compound & symmetry & case & theory & remark & surface energy [J/m2] \\
\hline
(0 0 1) WRh$_2$ surface & I4$_1$/amd & film thickness 17.2 Å & DFT-r2SCAN & - & 3.3 \\
(11$\bar{2}$0) Ga$_2$BP$_3$ surface & P3m1 & film thickness 7.3 Å & PET-OMat-S (machine-learned potential) & - & 0.5 \\
(1 0 0) Mg$_2$Zn$_3$Al$_2$ surface & C2/m & film thickness 9.1 Å & HSE12 & doubtful: it includes the strain energy of another functional's geometry & 0.8 \\
Sc4CoSb & C2/c & (001) surface, 12.6 Å film & DFT-r2SCAN & - & 1.4 \\
(1 1 0) MnAgAl$_2$ surface & P4/mmm & film thickness 9.8 Å & DFT-r2SCAN & - & 1.4 \\
(1 1 0) In$_2$SbSe surface & P4/mmm & film thickness 11.9 Å & DFT-PBEsol & - & 0.3 \\
(11$\bar{2}$0) Ta$_3$NbC$_2$N$_2$ surface & P$\bar{6}$m2 & film thickness 6.0 Å & r2SCAN+SOC & doubtful: it includes the strain energy of another functional's geometry & 2.9 \\
(0 0 1) VSi$_2$O$_6$ surface & C2/c & film thickness 7.5 Å & DFT-PBEsol & - & 1.6 \\
(1 0 0) HfTiNiSi$_2$ surface & I$\bar{4}$m2 & film thickness 9.5 Å & r2SCAN+rVV10 & - & 1.9 \\
(0 1 0) Sc$_3$Cu surface & Immm & film thickness 9.5 Å & vdW-DF2 & doubtful: it includes the strain energy of another functional's geometry & 1.0 \\
(11$\bar{2}$0) Hf$_2$CBi surface & P6$_3$/mmc & film thickness 3.4 Å & AM05 & doubtful: it includes the strain energy of another functional's geometry & 1.5 \\
(1 0 0) MgLaCu$_2$Al surface & I$\bar{4}$m2 & film thickness 4.1 Å & r2SCAN+SOC & - & 1.1 \\
(1 0 0) Mg$_5$LaY$_2$ surface & I4/mmm & film thickness 13.2 Å & PET-OMAD-S (machine-learned potential) & - & 0.8 \\
(1 1 0) TiMoN surface & I4$_1$md & film thickness 4.4 Å & DFT (LDA) & doubtful: it includes the strain energy of another functional's geometry & 3.1 \\
(0 0 1) Mn$_3$Co$_2$ surface & C2/c & film thickness 5.8 Å & DFT-r2SCAN & doubtful: it includes the strain energy of another functional's geometry & 1.8 \\
(1 0 0) Pb$_4$CdTe$_5$ surface & C2/m & film thickness 15.4 Å & MACE-MPA-0 (machine-learned potential) & - & 0.3 \\